compound, symmetry, system, functional, result
CuAlxIn1−xS2 (x = 0.125), "I-42d, No. 122", random-alloy phase, r2SCAN, mixing enthalpy ΔH_mix 4.0 meV/atom; Ω (regular solution model) 0.146 eV per shared site; theoretical density 4.61 g/cm^3; excess volume over the linear Vegard interpolation between end members 0.0 %
Mg2TiIr5B2, P4/mbm, "(100) surface, ending in B over Ir", r2SCAN, WF 4.95 eV